Computed values

Q: What does DFT (r2SCAN) give for a Ga atom (bonded to 5 O; 3.44 Å from the defect) at interstitial H (charge -1; as H on metal; nearest metals Ga at 1.6 Å, In at 2.0 Å, In at 3.3 Å, Ga at 3.4 Å and Ga at 3.5 Å) in amorphous InGaO_x (In/Ga = 1/5) (remark: not checked against measurements; a learned potential made the glass; usually not the lowest form at this charge; without the cell's charged background, about 0.2 eV higher per unit of positive charge; with the core hole its sign may differ)?
A: The initial-state gallium 1s core-electron binding energy minus its mean value in the film without defects is -0.39 eV and the initial-state ΔBE(Ga 1s) vs. the same atom without the defect is -0.01 eV.